First-principles data

HSE06 on r2SCAN+rVV10 geometries run on Lu-doped polar orthorhombic ZrO2 (Pca2₁) with Lu on 6.25% of cation sites and charge-compensating vacancies on 1.56% of O sites, (111) film at -2% biaxial strain, one quasi-random Zr30Lu2O63 cell, uniform polarization reversal with oxygen crossing the cation planes, through Pbcm (remark: not checked against measurements) finished: energy barrier to polarisation reversal, ΔE_b = 155.6 meV per formula unit
r2SCAN meta-GGA run on amorphous In-Ga-Zn oxide (In:Ga:Zn = 1:3:2), O atom (bonded to 2 Ga and 1 Zn; 3.19 Å from the defect) at an O vacancy (charge 0; the missing O was bonded to 1 In and 2 Ga; nearest metals Ga at 1.8 Å, In at 1.8 Å, Ga at 2.8 Å, Ga at 3.3 Å and Zn at 3.3 Å) (remark: not checked against measurements; a learned potential made the glass; with the core hole its sign may differ) finished: initial-state oxygen 1s core-electron binding energy minus its mean value in the film without defects = 0.00 eV, defect-induced initial-state shift in the O 1s binding energy of the same atom = -0.36 eV
PBEsol on HSE06 geometries run on monoclinic ZrO2 (space group P21/c), Nb on Zr's site, charge -1, spin 1, about C1 symmetry, nucleus: Zr with 7 O at 2.05 to 2.29 Å, 3.43 Å from the atom with the most spin finished: ∫(ρ↑ − ρ↓) dV over the atom's Voronoi cell = 0.027 electrons
r2SCAN meta-GGA run on Ta segregant at the O-terminated Ir(111)/SiO2(0001) coincidence interface (SiO2 as α-quartz), most stable site, one solute atom per 0.83 nm², matched at 13:4 surface cells, rotated by 13.9°, SiO2 strained by -0.4% and -0.4% (remark: an idealized interface, with no sites tried inside the SiO2; the partner has distorted) finished: r_min(Ta–O) measured from the solute = 1.91 angstrom, r_min(Ta–Ir) measured from the solute = 2.42 angstrom, Bader charge on the Ta solute atom = 2.46 e, site volume of the Ta solute from Voronoi tessellation = 11.6 Å3